Simulation summary

Crystal	Symmetry	System	Method	Remark	Result	experiment
orthorhombic Cd3MnS3Se	Amm2, No. 38	+2% biaxial strain in the (001) plane	HSE06	-	theoretical band gap 1.83 eV	-
orthorhombic Au6CdAs	Pmm2, No. 25	-	r²SCAN	-	density of states within about 0.2 eV of the Fermi level 0.261 states/eV per atom	-
AgF2H	R-3m	-1% biaxial strain in the (0001) plane	GGA-PBEsol	-	electron effective mass 0.55 electron masses	-
tetragonal YbPd2Pt	P4/mmm, No. 123	+1.6% biaxial strain in the (001) plane	r2SCAN+D3(BJ)-ATM	-	mean Fermi velocity 0.703 10⁵ m/s; energy relative to the unstrained cell 4.603 meV/atom; mean in-plane stress, positive in tension 2.739 GPa	-
CrMoP8	C2	-	r²SCAN	-	density 4.203 g/cm³; mean distance to the nearest neighbour 2.228 Å; lattice constant a 5.262 Å; lattice constant b 10.96 Å; lattice constant c 5.801 Å; β of the conventional cell 110.7 °	-
monoclinic ordered Al0.25In0.75Se	Cm, No. 8	P1 order with 0% unlike pairs	r2SCAN-L	doubtful: it includes the strain energy of another functional's geometry	formation energy -0.67 eV per atom	-
MnFe2Pt2Pd5	P4mm	-	GGA-PBEsol	-	magnetic moment 1.17 μB per atom	-
cubic PuGa3	Pm-3m, No. 221	-	r²SCAN	doubtful	shear modulus (Hill average) 22.63 GPa; Young's modulus (Hill average) 62.45 GPa; Poisson's ratio (Hill average) 0.380; longitudinal speed of sound in a polycrystal 3.439 km/s; transverse speed of sound in a polycrystal 1.512 km/s; elastic Debye temperature 190.4 K	-
rhombohedral RhCu3Al3	R3m, No. 160	-	r²SCAN	-	theoretical band gap 0.00 eV	-
Sc2MnGeO6	R3	-	r²SCAN	-	electron effective mass 0.57 electron masses	-
Ca5Au2	C2/c	-	v2-sregTM	-	density of states within about 0.4 eV of the Fermi level 0.821 states/eV per atom	-
tetragonal CuAlSiTe4	I-4, No. 82	-3% biaxial strain in the (001) plane	WC	-	theoretical band gap 1.02 eV	-
monoclinic BiO2	C2/c, No. 15	+3% biaxial strain in the (100) plane, other dimensions held	GGA-PBEsol	-	electron effective mass 0.84 electron masses	-
trigonal Rh2Ni	P-3m1, No. 164	-	LDA	doubtful: it includes the strain energy of another functional's geometry	formation energy 0.07 eV per atom	-
monoclinic C8H12	C2/c, No. 15	at 4 GPa	rVV10	-	electron effective mass 1.13 electron masses	-
RuO4	C2/c	-2% biaxial strain in the (001) plane	HSE06+D3	-	lattice constant a 9.215 Å; lattice constant b 4.426 Å; lattice constant c 8.677 Å; density 3.451 g/cm³; mean distance to the nearest neighbour 1.670 Å; shortest distance from O to its first shell of neighbours 1.669 Å	unstrained RuO4 (monoclinic, C2/c): density = 3.29 g/cm³ (298 K)